| Crystal | Space group | Method | Bulk modulus [GPa] |
|---|---|---|---|
| cesium lithium zinc sulfide (CsLiZnS2) | I-4m2 | r2SCAN | 33 |
| La3Co2Si2N3 | I4/mmm | r2SCAN | 151 |